Task: estimate the HSE06 (partly with r2SCAN force constants) + T-matrix and Boltzmann transport result for a substitutional N impurity at the O site in MgO (q = -1, defect density 1×10²⁰ cm⁻³, without phonon-carrier scattering) (remark: the same calculation in r2SCAN missed its lab check on dopants that give free carriers; the defect's scattering is probably a little low).
Answer: ⟨τph-def⁻¹⟩ at 2 THz 0.0051 ns⁻¹, ⟨τph-def⁻¹⟩ at 3 THz 0.10 ns⁻¹, ⟨τph-def⁻¹⟩ at 4 THz 0.62 ns⁻¹, ⟨τph-def⁻¹⟩ at 6 THz 6.2 ns⁻¹, ⟨τph-def⁻¹⟩ at 8 THz 34 ns⁻¹ and ⟨τph-def⁻¹⟩ at 12 THz 67 ns⁻¹

Q: What does r2SCAN + T-matrix and Boltzmann transport give for Mo on Si's site in 4H-SiC in P63mc (4H polytype, quasi-cubic (k) Si site, charge +2, no free-carrier scattering, 1e20 defects/cm³) (remark: this method missed its lab check on dopants that give free carriers; the defect's scattering is probably a little low)?
A: The ⟨τph-def⁻¹⟩ at 2 THz is 0.77 ns⁻¹, the ⟨τph-def⁻¹⟩ at 3 THz is 5.7 ns⁻¹, the ⟨τph-def⁻¹⟩ at 4 THz is 47 ns⁻¹, the ⟨τph-def⁻¹⟩ at 6 THz is 310 ns⁻¹, the ⟨τph-def⁻¹⟩ at 8 THz is 110 ns⁻¹ and the ⟨τph-def⁻¹⟩ at 12 THz is 92 ns⁻¹.

Task: estimate the HSE06 (partly with r2SCAN force constants) + T-matrix and Boltzmann transport result for an interstitial F atom in diamond (C) (neutral charge state, 1 unpaired electron, defect concentration 1 × 10²⁰ cm⁻³) (remark: the same calculation in r2SCAN missed its lab check; leaves out scattering by the defect's spin or reorientation; from a small supercell, whose images affect the defect strongly; rough, as an atom is too loosely held to be harmonic).
Answer: ⟨τph-def⁻¹⟩ at 4 THz 1.9 ns⁻¹, ⟨τph-def⁻¹⟩ at 6 THz 84 ns⁻¹, ⟨τph-def⁻¹⟩ at 8 THz 12 ns⁻¹, ⟨τph-def⁻¹⟩ at 12 THz 12 ns⁻¹, ⟨τph-def⁻¹⟩ at 16 THz 53 ns⁻¹ and ⟨τph-def⁻¹⟩ at 24 THz 81 ns⁻¹

Task: estimate the r2SCAN + T-matrix and Boltzmann transport result for an interstitial Pt atom in Si (neutral defects at 1e20 cm⁻³) (remark: this method missed its lab check; rough, as an atom is too loosely held to be harmonic).
Answer: ⟨τph-def⁻¹⟩ at 1 THz 1.5 ns⁻¹, ⟨τph-def⁻¹⟩ at 1.5 THz 22 ns⁻¹, ⟨τph-def⁻¹⟩ at 2 THz 600 ns⁻¹, ⟨τph-def⁻¹⟩ at 3 THz 47 ns⁻¹, ⟨τph-def⁻¹⟩ at 4 THz 100 ns⁻¹ and ⟨τph-def⁻¹⟩ at 6 THz 130 ns⁻¹

Task: estimate the HSE06 (partly with r2SCAN force constants) + T-matrix and Boltzmann transport result for a substitutional Bi impurity at the As site in GaAs (neutral defects at 1e20 cm⁻³) (remark: the same calculation in r2SCAN missed its lab check).
Answer: ⟨τph-def⁻¹⟩ at 0.5 THz 0.047 ns⁻¹, ⟨τph-def⁻¹⟩ at 1 THz 1.4 ns⁻¹, ⟨τph-def⁻¹⟩ at 1.5 THz 61 ns⁻¹, ⟨τph-def⁻¹⟩ at 2 THz 60 ns⁻¹, ⟨τph-def⁻¹⟩ at 3 THz 38 ns⁻¹ and ⟨τph-def⁻¹⟩ at 4 THz 8.7 ns⁻¹

Q: What does r2SCAN + T-matrix and Boltzmann transport give for a substitutional Cr impurity at the Zn site in ZnInGaO4 in R3m (ordered structure, charge state +2, 2 unpaired electrons, free-carrier scattering neglected, defect concentration 1 × 10²⁰ cm⁻³) (remark: this method missed its lab check on dopants that give free carriers; the defect's scattering is probably a little low; leaves out scattering by the defect's spin or reorientation; the real, disordered material conducts heat much less well)?
A: The ⟨τph-def⁻¹⟩ at 0.5 THz is 0.022 ns⁻¹, the ⟨τph-def⁻¹⟩ at 1 THz is 0.38 ns⁻¹, the ⟨τph-def⁻¹⟩ at 1.5 THz is 2.6 ns⁻¹, the ⟨τph-def⁻¹⟩ at 2 THz is 18 ns⁻¹, the ⟨τph-def⁻¹⟩ at 3 THz is 47 ns⁻¹ and the ⟨τph-def⁻¹⟩ at 4 THz is 61 ns⁻¹.

Q: What does PBEsol (partly with r2SCAN force constants) + T-matrix and Boltzmann transport give for a substitutional Li impurity at the Ga site in β-Ga2O3 (Ga tetrahedral site, q = -2, defect density 1e20 cm⁻³, without phonon–carrier scattering) (remark: the same calculation in r2SCAN missed its lab check on dopants that give free carriers; the defect's scattering is probably a little low; the change in the bonds probably reaches beyond the atoms calculated)?
A: The ⟨τph-def⁻¹⟩ at 1.5 THz is 1.7 ns⁻¹, the ⟨τph-def⁻¹⟩ at 2 THz is 5.4 ns⁻¹, the ⟨τph-def⁻¹⟩ at 3 THz is 21 ns⁻¹, the ⟨τph-def⁻¹⟩ at 4 THz is 62 ns⁻¹ and the ⟨τph-def⁻¹⟩ at 6 THz is 99 ns⁻¹.

Q: What does HSE06 (partly with r2SCAN force constants) + T-matrix and Boltzmann transport give for a substitutional C impurity at the Al site in AlAs (q = +1, defect density 1×10²⁰ cm⁻³, without phonon-carrier scattering) (remark: the same calculation in r2SCAN missed its lab check on dopants that give free carriers; the defect's scattering is probably a little low)?
A: The ⟨τph-def⁻¹⟩ at 0.5 THz is 0.0065 ns⁻¹, the ⟨τph-def⁻¹⟩ at 1 THz is 0.14 ns⁻¹, the ⟨τph-def⁻¹⟩ at 1.5 THz is 1.2 ns⁻¹, the ⟨τph-def⁻¹⟩ at 2 THz is 7.8 ns⁻¹, the ⟨τph-def⁻¹⟩ at 3 THz is 70 ns⁻¹ and the ⟨τph-def⁻¹⟩ at 4 THz is 97 ns⁻¹.